Formula & Space group & Case & Method & Result \\
\hline
Cd2HgSeTe2 & P3m1, No. 156 & neutral Hg on the Se site, 24-atom cell, μ_i = μ_i(pure element) & PET-OMat-S (machine-learned potential) & formation energy E_f 2.5 eV \\
rock-salt CdO & - & neutral missing O atom, supercell size: 32 atoms, chemical potential limit: O-rich & r2SCAN & formation energy E_f 3.3 eV \\
Nowotny–Juza LiNZn(110) surface & - & film thickness 10.4 Å & HSE06@PBE & EA 3.2 eV \\
HfSi2Ti & Pmc2_1, No. 26 & Mn atom occupying a Ti lattice site, site fraction 1/8 & MACE-MPA-0 (machine-learned potential) & substitution energy 1.6 eV \\